Simulation summary

Within PBEsol ΔSCF on r2SCAN+rVV10 geometries, a surface Si atom (bonded to 3 O, and to Si of the adsorbate; 3.4 Å below the adsorbate-free surface's top heavy atom) beside reacted SiH2 (inserted into a surface Si-O bond) on non-crystalline SiO2 carrying 4.1 OH per nm² of surface (surface coverage 0.69 nm⁻²) (remark: its lab check passed, but had no case like this; one small patch, and a learned potential made the glass; the surface is metastable, as it has a lower form; other products may be lower) is found to have a core-level Si 2p3/2 binding energy (from the vacuum level of the adsorbate-free surface, calibrated to one measured line) of 107.87 eV and a core-level Si 2p3/2 binding-energy shift (relative to the substrate's own line) of -0.72 eV.
Within PBEsol ΔSCF on r2SCAN+rVV10 geometries, a surface Si atom (bonded to 3 Si, and to Br of the adsorbate; 0.3 Å below the adsorbate-free surface's top heavy atom; one of 2 alike) beside reacted Br2 (split into 2 × Br (on Si)) on bare Si(100), with buckled dimers (p(2×2)) (coverage 0.85 per nm²) (remark: its lab check passed, but had no case like this; other products may be lower) is found to have a core-level Si 2p3/2 binding energy (from the vacuum level of the adsorbate-free surface, calibrated to one measured line) of 104.98 eV and a core-level Si 2p3/2 binding-energy shift (relative to the substrate's own line) of 0.64 eV.